Simulation summary

DFT-PBEsol run on Zr2N(100) surface (space group P42/mnm), film thickness 8.1 Å finished: D(E) averaged from about 0.2 eV below to about 0.2 eV above E_F = 1.048 states/eV per atom
DFT-PBEsol run on rock-salt TiC(110) surface, film thickness 9.2 Å finished: D(E) averaged from about 0.2 eV below to about 0.2 eV above E_F = 0.374 states/eV per atom
DFT-PBEsol run on CeMn2Ge2(100) surface (space group I4/mmm), film thickness 7.9 Å (remark: doubtful) finished: D(E) averaged from about 0.2 eV below to about 0.2 eV above E_F = 1.346 states/eV per atom, spin polarisation of the electronic states near the Fermi level = -48.02 %, maximum spin magnetic moment on a single atom = 2.643 μ_B
DFT-PBEsol run on CuAu-type NaBi(110) surface, film thickness 4.8 Å finished: D(E) averaged from about 0.2 eV below to about 0.2 eV above E_F = 0.325 states/eV per atom
DFT-PBEsol run on Cu2AlN2I(100) surface (space group I-4m2), film thickness 7.6 Å finished: D(E) averaged from about 0.2 eV below to about 0.2 eV above E_F = 0.649 states/eV per atom
DFT-PBE run on Ni2In3 (space group P-3m1), (10-10) surface, 7.5 Å film finished: D(E) averaged from about 0.2 eV below to about 0.2 eV above E_F = 0.489 states/eV per atom
LDA (VWN) run on Janus PtSSe (space group P3m1) (remark: doubtful) finished: D(E) averaged from about 0.2 eV below to about 0.2 eV above E_F = 0.168 states/eV per atom
DFT (LDA) run on PdNiGe2 (space group P21/m) finished: D(E) averaged from about 0.2 eV below to about 0.2 eV above E_F = 0.348 states/eV per atom
DFT-PBE run on Co2NiSi6(100) surface (space group Immm), film thickness 5.7 Å finished: D(E) averaged from about 0.2 eV below to about 0.2 eV above E_F = 0.494 states/eV per atom
DFT-PBE run on WP, (100)-cut slab, roughly 11 Å in thickness, outermost P sites occupied by N finished: D(E) averaged from about 0.2 eV below to about 0.2 eV above E_F = 0.601 states/eV per atom
DFT-PBEsol run on CoAl3 (space group Pm-3m), (111) surface, 8.7 Å film finished: D(E) averaged from about 0.2 eV below to about 0.2 eV above E_F = 0.555 states/eV per atom
DFT (r2SCAN) run on Ag2CuAl2 (space group Immm), (010) surface, 3.9 Å film finished: D(E) averaged from about 0.2 eV below to about 0.2 eV above E_F = 0.508 states/eV per atom
optB88-vdW run on Rb2SbCl6 (space group Fm-3m) finished: D(E) averaged from about 0.2 eV below to about 0.2 eV above E_F = 0.393 states/eV per atom
DFT-PBEsol run on ordered W0.5Mo0.5Si2(100) surface (space group Cmmm), film thickness 9.1 Å finished: D(E) averaged from about 0.2 eV below to about 0.2 eV above E_F = 0.464 states/eV per atom
optB86b-vdW run on SbVSe4 (space group P2/m), two-dimensional crystal, layer number N = 1 finished: D(E) averaged from about 0.2 eV below to about 0.2 eV above E_F = 0.686 states/eV per atom, maximum spin magnetic moment on a single atom = 0.960 μ_B
DFT-PBE run on NiSb2, (100)-cut slab, roughly 10 Å in thickness, outermost Sb sites occupied by P finished: D(E) averaged from about 0.2 eV below to about 0.2 eV above E_F = 0.373 states/eV per atom